Calculated properties

Formula & Space group & Theory & Result \\
\hline
HfNbBi intermetallic & #12 & r²SCAN & unscreened Drude plasma energy 3.47 eV; minimum principal-axis bare plasma energy ħω_p,min 2.18 eV; first (lowest) plasmon energy 18.00 eV; solar absorptance α$_{s}$ (opaque) 48 %; visible light transmittance of a 10 nm film 21 %; spectral width of the hyperbolic regime 0.00 eV \\
PdPtAuSn intermetallic & #119 & r²SCAN & unscreened Drude plasma energy 6.52 eV; minimum principal-axis bare plasma energy ħω_p,min 5.82 eV; first (lowest) plasmon energy 20.26 eV; −ε$_{1}$/ε$_{2}$ at 633 nm 0.06; solar absorptance α$_{s}$ (opaque) 38 %; visible light transmittance of a 10 nm film 31 % \\
La$_{2}$MgIn$_{8}$ intermetallic & #123 & r²SCAN & unscreened Drude plasma energy 4.86 eV; minimum principal-axis bare plasma energy ħω_p,min 4.72 eV; first (lowest) plasmon energy 11.75 eV; −ε$_{1}$/ε$_{2}$ at 633 nm 0.91; solar absorptance α$_{s}$ (opaque) 26 %; visible light transmittance of a 10 nm film 23 % \\
WCoP & Pnma & r²SCAN & unscreened Drude plasma energy 2.66 eV; minimum principal-axis bare plasma energy ħω_p,min 1.92 eV; solar absorptance α$_{s}$ (opaque) 46 %; visible light transmittance of a 10 nm film 18 %; spectral width of the hyperbolic regime 0.00 eV; avg. Im ε$_{inter}$ for λ from 800 to 2500 nm 35 \\
PtPb$_{3}$Bi intermetallic & #136 & r²SCAN+rVV10 & unscreened Drude plasma energy 4.01 eV; minimum principal-axis bare plasma energy ħω_p,min 3.54 eV; first (lowest) plasmon energy 13.13 eV; −ε$_{1}$/ε$_{2}$ at 633 nm 0.42; solar absorptance α$_{s}$ (opaque) 31 %; visible light transmittance of a 10 nm film 17 % \\
Ra$_{5}$Al$_{5}$Pb intermetallic & #187 & r²SCAN & unscreened Drude plasma energy 1.85 eV; minimum principal-axis bare plasma energy ħω_p,min 1.54 eV; first (lowest) plasmon energy 9.25 eV; solar absorptance α$_{s}$ (opaque) 47 %; visible light transmittance of a 10 nm film 23 %; spectral width of the hyperbolic regime 0.00 eV \\
FeNiRhGa intermetallic & #216 & r²SCAN & unscreened Drude plasma energy 5.66 eV; first (lowest) plasmon energy 14.90 eV; solar absorptance α$_{s}$ (opaque) 42 %; visible light transmittance of a 10 nm film 20 %; avg. Im ε$_{inter}$ for λ from 800 to 2500 nm 14 \\
LaMg$_{9}$Pt$_{2}$ intermetallic & #141 & r²SCAN & unscreened Drude plasma energy 2.89 eV; minimum principal-axis bare plasma energy ħω_p,min 2.57 eV; first (lowest) plasmon energy 11.06 eV; −ε$_{1}$/ε$_{2}$ at 633 nm 0.88; solar absorptance α$_{s}$ (opaque) 30 %; visible light transmittance of a 10 nm film 30 % \\
hafnium gallium phosphide Hf$_{4}$GaP & #124 & r²SCAN & unscreened Drude plasma energy 3.36 eV; minimum principal-axis bare plasma energy ħω_p,min 2.51 eV; first (lowest) plasmon energy 18.67 eV; solar absorptance α$_{s}$ (opaque) 45 %; visible light transmittance of a 10 nm film 25 %; spectral width of the hyperbolic regime 0.00 eV \\
Ag$_{4}$AuZn intermetallic & #38 & r²SCAN & unscreened Drude plasma energy 7.71 eV; minimum principal-axis bare plasma energy ħω_p,min 7.16 eV; −ε$_{1}$/ε$_{2}$ at 633 nm 3.6; solar absorptance α$_{s}$ (opaque) 14 %; visible light transmittance of a 10 nm film 42 %; spectral width of the hyperbolic regime 0.00 eV \\
titanium iron cobalt germanide TiFeCoGe & #216 & r²SCAN & unscreened Drude plasma energy 3.61 eV; first (lowest) plasmon energy 20.64 eV; solar absorptance α$_{s}$ (opaque) 50 %; visible light transmittance of a 10 nm film 20 %; avg. Im ε$_{inter}$ for λ from 800 to 2500 nm 16 \\
Mo$_{2}$Rh$_{3}$Pt$_{3}$ intermetallic & #187 & r²SCAN & unscreened Drude plasma energy 3.63 eV; minimum principal-axis bare plasma energy ħω_p,min 3.28 eV; solar absorptance α$_{s}$ (opaque) 33 %; visible light transmittance of a 10 nm film 8 %; spectral width of the hyperbolic regime 0.00 eV; avg. Im ε$_{inter}$ for λ from 800 to 2500 nm 59 \\
titanium niobium carbide Ti$_{2}$NbC$_{3}$ & #62 & r²SCAN & unscreened Drude plasma energy 4.84 eV; minimum principal-axis bare plasma energy ħω_p,min 4.48 eV; first (lowest) plasmon energy 12.17 eV; solar absorptance α$_{s}$ (opaque) 51 %; visible light transmittance of a 10 nm film 31 %; spectral width of the hyperbolic regime 0.00 eV \\
gadolinium molybdenum carbide Gd$_{2}$Mo$_{2}$C$_{3}$ & #12 & r²SCAN & unscreened Drude plasma energy 2.59 eV; minimum principal-axis bare plasma energy ħω_p,min 1.69 eV; first (lowest) plasmon energy 16.99 eV; solar absorptance α$_{s}$ (opaque) 49 %; visible light transmittance of a 10 nm film 33 %; spectral width of the hyperbolic regime 0.00 eV \\
yttrium titanium carbide YTiC$_{2}$ & #194 & r²SCAN & unscreened Drude plasma energy 3.74 eV; minimum principal-axis bare plasma energy ħω_p,min 3.35 eV; first (lowest) plasmon energy 14.08 eV; interband absorption onset energy 0.77 eV; solar absorptance α$_{s}$ (opaque) 62 %; visible light transmittance of a 10 nm film 51 % \\
HfZrCoNi & F-43m & r²SCAN & unscreened Drude plasma energy 4.40 eV; first (lowest) plasmon energy 16.55 eV; solar absorptance α$_{s}$ (opaque) 44 %; visible light transmittance of a 10 nm film 30 %; avg. Im ε$_{inter}$ for λ from 800 to 2500 nm 33 \\
magnesium platinum aluminum silicide Mg$_{3}$PtAl$_{3}$Si$_{2}$ & #189 & r²SCAN & unscreened Drude plasma energy 4.39 eV; minimum principal-axis bare plasma energy ħω_p,min 3.91 eV; first (lowest) plasmon energy 16.57 eV; solar absorptance α$_{s}$ (opaque) 45 %; visible light transmittance of a 10 nm film 15 %; spectral width of the hyperbolic regime 0.00 eV \\
Nb$_{6}$Mo$_{5}$Cu intermetallic & #71 & r²SCAN & unscreened Drude plasma energy 4.61 eV; minimum principal-axis bare plasma energy ħω_p,min 4.31 eV; first (lowest) plasmon energy 11.42 eV; −ε$_{1}$/ε$_{2}$ at 633 nm 0.30; solar absorptance α$_{s}$ (opaque) 32 %; visible light transmittance of a 10 nm film 15 % \\
NbPd9Au2 & P4/mmm & r²SCAN & unscreened Drude plasma energy 3.49 eV; minimum principal-axis bare plasma energy ħω_p,min 3.31 eV; −ε$_{1}$/ε$_{2}$ at 633 nm 0.43; solar absorptance α$_{s}$ (opaque) 34 %; visible light transmittance of a 10 nm film 20 %; spectral width of the hyperbolic regime 0.00 eV \\
LaIrZn$_{2}$Al intermetallic & #44 & r²SCAN & unscreened Drude plasma energy 4.89 eV; minimum principal-axis bare plasma energy ħω_p,min 3.37 eV; first (lowest) plasmon energy 13.79 eV; −ε$_{1}$/ε$_{2}$ at 633 nm 0.65; solar absorptance α$_{s}$ (opaque) 33 %; visible light transmittance of a 10 nm film 31 % \\
YScMg$_{2}$Au$_{4}$ intermetallic & #166 & r²SCAN & unscreened Drude plasma energy 5.77 eV; minimum principal-axis bare plasma energy ħω_p,min 5.46 eV; first (lowest) plasmon energy 11.54 eV; −ε$_{1}$/ε$_{2}$ at 633 nm 1.3; solar absorptance α$_{s}$ (opaque) 28 %; visible light transmittance of a 10 nm film 48 % \\
HfZrMo$_{4}$ intermetallic & #216 & r²SCAN & unscreened Drude plasma energy 5.10 eV; first (lowest) plasmon energy 19.90 eV; solar absorptance α$_{s}$ (opaque) 36 %; visible light transmittance of a 10 nm film 10 %; avg. Im ε$_{inter}$ for λ from 800 to 2500 nm 37 \\
ZrFePd$_{6}$ intermetallic & #123 & r²SCAN & unscreened Drude plasma energy 3.62 eV; minimum principal-axis bare plasma energy ħω_p,min 2.84 eV; first (lowest) plasmon energy 9.06 eV; solar absorptance α$_{s}$ (opaque) 41 %; visible light transmittance of a 10 nm film 11 %; spectral width of the hyperbolic regime 0.00 eV \\
Hf$_{2}$FeRu intermetallic & #123 & r²SCAN & unscreened Drude plasma energy 3.60 eV; minimum principal-axis bare plasma energy ħω_p,min 3.22 eV; first (lowest) plasmon energy 12.97 eV; solar absorptance α$_{s}$ (opaque) 47 %; visible light transmittance of a 10 nm film 22 %; spectral width of the hyperbolic regime 0.00 eV \\